Simulation summary

r²SCAN predicts that BaMg2O3 (#71) has a rms displacement at 298 K (O, a) of 0.081 Å, a rms displacement at 298 K (O, b) of 0.074 Å and a rms displacement at 298 K (O, c) of 0.084 Å.